According to HSE06, the Au_{Pt} defect (8-fold site) in YPt3As (space group I4mm, #107) (site fraction 1/15) has a density of states within about 0.4 eV of the Fermi level of 0.349 states/eV per atom.
At the EAM (force field) level, FeCoPt (space group P-6m2, #187) (remark: without LO-TO splitting) shows a top optical phonon of 314 cm-1.